Simulation summary

Mg2CdWTe6 (I4/m) / DFT (PBE) (remark: doubtful: it includes the strain energy of another functional's geometry) / energy relative to the Imm2 structure 164.1 meV/atom
zinc-blende Si₀.₅Ge₀.₅ (F-43m) / rSCAN / energy relative to the Imm2 structure 9.09 meV/atom
6H-silicon carbide, P63mc (form 1) before relaxation / r2SCAN+D3(BJ) / energy relative to the Imm2 structure -763.8 meV/atom
Pb2HfTiO6 (P4mm) / MS2 (remark: doubtful: it includes the strain energy of another functional's geometry) / energy relative to the Imm2 structure -4.66 meV/atom
zinc-blende tin carbide / PET-MAD-S 1.6 (machine-learned potential) (remark: doubtful: it includes the strain energy of another functional's geometry) / energy relative to the Imm2 structure -299.1 meV/atom